Calculated properties

O_i point defect near the interface of a-Al$_{2}$O$_{3}$ on a-InGaZn$_{4}$O$_{7}$, 5.4 Å into the amorphous Al2O3 from interface 2, bonded to 1 O at charge +2, bonded to 4 Al at charge -2; HISS (remark: one site in one model; the defect moves or rebonds away from this site; the same calculation in HSE06 missed its lab check); defect level (+2/0) above E$_{V}$ of a-InGaZn$_{4}$O$_{7}$ 1.28 eV